crystal & symmetry & system & theory & remark & directionally averaged hole effective mass (harmonic mean) [m0] \\
\hline
FrKMnF5 & #47 & [001]–[100] shear strain: +3.6% & DFT-PBEsol & doubtful & 2.080 \\